DFT results

Compound	Space group	System	Method	Result
Ca2Ni3Al9	Cmcm	-	r²SCAN	resistivity times mean free path along worst axis 64.3 ×10⁻¹⁶ Ω m²
La2FeCoGe2C	Cm	-	r²SCAN	log moment slope with log volume 1.77; hydrostatic bulk modulus 81.2 GPa
Ta3VRu2	Cmmm	-	r²SCAN	nearest neighbours (Ta–V) 2.69 Å; nearest neighbours (Ta–Ru) 2.71 Å
ScMo	P4/nmm	-	r²SCAN	unscreened plasma energy of free electrons 3.86 eV; least unscreened plasma energy over polarisations 2.65 eV; lowest plasmon 11.46 eV; sunlight absorbed by an opaque piece 41 %; daylight through a 10 nm film 21 %; width of hyperbolic range 0.00 eV
Y2CoAl	P4/mmm	-	r²SCAN	states at the Fermi level per eV per atom of its element (Y 4d) 0.43; states at the Fermi level per eV per atom of its element (Co 3d) 0.15; states at the Fermi level per eV per atom of its element (Al 3p) 0.28
Pd8InSn2	C2/m	119Sn Mössbauer spectrum	r²SCAN	isomer shift against CaSnO3 or SnO2 (Sn) 1.57 mm/s; quadrupole splitting (Sn) -0.86 mm/s; field gradient Vzz (Sn) 9.18 ×10²¹ V/m²; field gradient's asymmetry (Sn) 0.91
V11W2	R-3m	-	r²SCAN	mean Bader charge (V) 0.14 e; mean Bader charge (W) -0.76 e
La2BiTe	R-3m	-	r2SCAN+rVV10	elastic constant (C11) 96.2 GPa; elastic constant (C12) 29.4 GPa; elastic constant (C13) 45.2 GPa; elastic constant (C33) 77.6 GPa; elastic constant (C44) 49.0 GPa; elastic constant (C14) 22.6 GPa